According to rev-vdW-DF2//r2SCAN+rVV10, the reaction CH3* + H* → CH4(g) (recombinative desorption) at the two atoms of one dimer (Si-CH3 and Ge-H) on Si(001)-(2×1):H surface, apart from the reacting sites (in-plane supercell area 2.36 nm²) (remark: r2SCAN+rVV10 missed its lab check on barriers; a higher saddle may lie on the way; other bonds change too; the surface rearranged as it relaxed) has an energy barrier of 2.36 eV and a reverse activation energy from the adsorbed products of 1.18 eV.
At the rev-vdW-DF2//r2SCAN+rVV10 level, the etch step (*N)3Si(NH2) + HF(g) + H2O(g) → (*N)2SiF(NH2) + *NH + H2O(g) (HF breaking the Si-N back bond, with H2O as the proton's relay) on amorphous Si3N4 surface terminated with 4.3 NH2 and 4.3 NH per nm² (at the Si atom initially coordinated to four N atoms at 1.72, 1.75, 1.77 and 1.77 Å, breaking the 1.77 Å bond, 1.16 nm² supercell) (remark: r2SCAN+rVV10 missed its lab check on barriers; a lower path may exist; its edge-sharing tetrahedra may be unusually reactive; one patch of a glass that a learned potential made; one site of one small amorphous model; the surface is metastable, as it has a lower form) shows an activation energy Ea with respect to the adsorbed reactant state of 1.64 eV, a barrier height relative to the separated reactants of 0.33 eV and a reverse activation energy relative to the adsorbed products of 1.78 eV.
At the rev-vdW-DF2//r2SCAN+rVV10 level, the reaction aniline → NHPh* + H* (by N-H scission, opening one of the surface's Si-O bonds) on a-SiO2 (4.1 Si-CH3/nm²) (in-plane cell area 1.45 nm²) (remark: r2SCAN+rVV10 missed its lab check on barriers; may include the release of crowding strain; one patch of a glass that a learned potential made; the saddle covers only part of the step; the slab may have a lower form) shows a reaction barrier from the adsorbed state of 1.28 eV and a TS energy relative to separated reactants of 0.52 eV.
At the r2SCAN+rVV10 level, the reaction Si2H6(g) + H* → SiH3* + SiH4(g) (exchange with a surface group; the molecule's Si atom gives one of its own H atoms to the leaving group, and takes the surface's) at a surface Si atom that is rebonded to a step on Si(001)-(2×1):H with rebonded SB steps (in-plane supercell area 4.73 nm²) (remark: not checked against measurements) shows an energy barrier measured from the adsorbed state of 1.84 eV, a transition state energy with respect to the isolated reactants of 1.46 eV, a reverse activation energy from the adsorbed products of 1.95 eV and an effective energy barrier including the desorption step (largest climb from any state to any later state) of 1.84 eV.
According to RPBE//r2SCAN+rVV10, the reaction O-H* + SiMe3(NMe2) → O-SiMe3* + HNMe2 (first ligand exchange) on a-HfO2 with 6.7 OH/nm² (in-plane supercell area 1.19 nm²) (remark: r2SCAN+rVV10 missed its lab check on barriers; one patch of a glass that a learned potential made; the saddle covers only part of the step) has an energy barrier measured from the adsorbed state of 1.36 eV, a transition state energy with respect to the isolated reactants of 1.63 eV, a reverse activation energy from the adsorbed products of 1.56 eV and an effective energy barrier including the desorption step (largest climb from any state to any later state) of 1.63 eV.